Computed values

Within DD-PBE0 on HSE06 geometries, Ta at a substitutional site in diamond cubic Si (Fd3̄m) (charge -1, spin 1, about Td symmetry, nucleus: Si with 4 Si at 2.36 Å, 8.05 Å from the atom with the most spin, mean of 24 alike) (remark: the isotropic part lacks core polarization) is found to have an isotropic hyperfine constant a(²⁹Si) of -1.08 MHz and an axial spin-dipolar term b of the ²⁹Si A-tensor (A∥ = a_iso + 2b) of -0.05 MHz.

An As-on-Si substitution adjacent to the C vacancy in 4H-SiC (4H polytype, charge +2, spin 1/2, on the hexagonal site of C and the hexagonal site of Si, about C3v symmetry, nucleus: Si with 4 C at 1.87 to 1.90 Å, 3.15 Å from the atom with the most spin, mean of 3 alike) was studied in DD-PBE0 on HSE06 geometries (remark: the isotropic part lacks core polarization), where its isotropic hyperfine constant a(²⁹Si) equals -10.6 MHz and its axial spin-dipolar term b of the ²⁹Si A-tensor (A∥ = a_iso + 2b) equals -1.96 MHz.

Within r²SCAN on HSE06 geometries, C in an interstitial position in β-Si₃N₄ (charge +3, spin 1/2, about Cs symmetry, nucleus: Si with 4 N at 1.72 to 1.75 Å, 4.32 Å from the atom with the most spin) (remark: the isotropic part lacks core polarization) is found to have an isotropic hyperfine constant a(²⁹Si) of -15.4 MHz and an axial spin-dipolar term b of the ²⁹Si A-tensor (A∥ = a_iso + 2b) of -1.66 MHz.